Calculated properties

- a W vacancy near the interface of amorphous Al2O3 on monolayer WSe2, 3.2 Å into the monolayer WSe2 from interface 2, at a site bonded to 6 Se: HSE06+D3(BJ) (remark: one site in one model; the carrier is trapped on other atoms nearby; this method missed its lab check) unrelaxed 0 → -1 transition level above the valence band of monolayer WSe₂ 0.71 eV, Franck-Condon relaxation energy in charge state -1 after the vertical transition from 0 0.20 eV, unrelaxed -1 → 0 transition level above the valence band of monolayer WSe₂ 0.31 eV, Franck-Condon relaxation energy in charge state 0 after the vertical transition from -1 0.20 eV, mass-weighted distortion ΔQ (0/-1) 3.0 amu^½ Å